DFT results

Calculations on a KSbZn(112̄0) slab (P6₃/mmc) (6.7 Å thick film) with r²SCAN yield an electron affinity χ of 2.91 eV. Calculations on a (010)-oriented slab of ClCs₂HO (~9 Å thick, indexed on the ordered crystal's axes, outermost Cs replaced by K) with LDA yield an electron affinity χ of 1.86 eV.